monoclinic HfO$_{2}$ in P2$_{1}$/c, #14, titanium in an interstitial position, charge +1, spin 1/2, about Ci symmetry, nucleus: Hf with 7 O at 2.03 to 2.24 Å, 3.3 Å from the atom with the most spin, mean of 2 alike by r2SCAN on HSE06 geometries => spin density integrated over the atom's Voronoi cell 0.001 electrons
beta-Si$_{3}$N$_{4}$ in P6$_{3}$/m, #176, yttrium at the silicon position, charge -2, spin 1/2, about Cs symmetry, nucleus: Si with 4 N at 1.71 to 1.74 Å, 4.63 Å from the atom with the most spin by DD-PBE0 on HSE06 geometries (remark: this charge is never the stable one) => spin density integrated over the atom's Voronoi cell 0.027 electrons
Si$_{2}$N$_{2}$O in Cmc2$_{1}$, #36, silicon monovacancy, charge +1, spin 1/2, about C1 symmetry, nucleus: Si with 1 O at 1.62 Å and 3 N at 1.72 to 1.73 Å, 4.3 Å from the atom with the most spin by DD-PBE0 on HSE06 geometries (remark: the state is in doubt) => spin density integrated over the atom's Voronoi cell 0.000 electrons
bixbyite In$_{2}$O$_{3}$ in Ia$\bar{3}$, #206, pair made of the oxygen self-interstitial and silicon at the indium position, charge +2, spin 1/2, on the In site with 6 O at a mean 2.19 Å, about C1 symmetry, nucleus: In with 6 O at 2.07 to 2.49 Å, 3.09 Å from the atom with the most spin by HSE06 => spin density integrated over the atom's Voronoi cell 0.002 electrons, l = 0 projected spin population in the atom's PAW sphere -0.001 electrons, p-projected spin magnetization within the atom's PAW sphere -0.001 electrons, integrated d spin density inside the atomic PAW sphere 0.003 electrons